DFT results

compound & space group & case & functional & remark & result \\
\hline
TiWRu2 & Fm-3m & ISPIN = 1 & DFT (r2SCAN) & - & formation energy -0.20 eV/atom \\
Fe3ThN4 & I-42m & - & DFT (r2SCAN) & - & formation energy -0.55 eV/atom \\
Fr2CuVS4 & Fddd & - & r2SCAN+rVV10 & - & volume 29.8 Å³/atom \\
NbI3Br & C2/m & - & r2SCAN+D4 & - & magnetic moment 0.00 μB/atom \\
LaAuZnGe & Cmcm & - & DFT (r2SCAN) & - & bulk modulus 87 GPa \\
CoGe & P6/mmm & - & DFT (PBE) & - & formation energy -0.21 eV/atom \\
CaBe2F6 & P2 & - & hybrid DFT (HSE06) & - & magnetic moment 0.00 μB/atom \\
LiFe2F6 & P1 & - & r2SCAN+U & the magnetic order is undecided & magnetic moment 0.22 μB/atom \\
Fe3PdN & Pm-3m & - & DFT (r2SCAN) & - & density 8.41 g/cm³; energy above competing phases -34 meV/atom; cohesive energy 4.73 eV/atom; states at Fermi level 0.66 per eV per atom \\
vanadium(II) oxide (VO) & Pmmn & start: HSE06 & G0W0@HSE06 & - & band gap by G0W0 from HSE06 3.32 eV; least direct gap within one spin by G0W0 from HSE06 3.73 eV; splitting of the conduction edge between the spins by G0W0 from HSE06 0.00 eV; splitting of the valence edge between the spins by G0W0 from HSE06 0.00 eV \\
BaCd2Sb2 & P-3m1 & - & hybrid DFT (HSE06) & - & computed band gap 0.48 eV \\
Fe2OCl4 & C2/m & - & DFT (r2SCAN) & - & formation energy -1.21 eV/atom \\
Ag2FeCl4 & I-42m & - & r2SCAN+U & the magnetic order is undecided & magnetic moment 0.57 μB/atom \\
ZrNbMoB6 & R-3m & - & DFT (PBE) & - & formation energy -0.72 eV/atom \\
HfNbGe & I4/mmm & - & DFT (r2SCAN) & - & volume 18.2 Å³/atom \\
BeGaBS4 & I-4 & - & HSEsol & - & computed least direct gap 3.65 eV; density 3.13 g/cm³; energy above competing phases -7 meV/atom \\
CaBiO2I & I4mm & - & HSE06 with spin-orbit coupling & - & computed band gap 2.49 eV \\
Mn2Rh3Sb & P-3m1 & - & r2SCAN+rVV10 & - & density 10.09 g/cm³; energy above competing phases 2 meV/atom; cohesive energy 5.06 eV/atom; states at Fermi level 0.23 per eV per atom \\
GeRuO4 & I4_1md & - & hybrid DFT (HSE06) & - & volume 9.9 Å³/atom \\
YCl3 & R-3 & - & r2SCAN+D4 & - & magnetic moment 0.00 μB/atom \\
CaSeO4 & I41/a & - & DFT (PBE) & - & computed band gap 3.40 eV \\
Cs3TlCl6 & R-3c & - & r2SCAN+rVV10 & - & formation energy -1.84 eV/atom \\
K8Cu3O8 & P-1 & - & DFT (r2SCAN) & - & volume 16.5 Å³/atom \\
LiZnAl3P4 & P-42m & - & r2SCANh & - & computed least direct gap 2.17 eV; density 2.73 g/cm³; energy above competing phases 51 meV/atom \\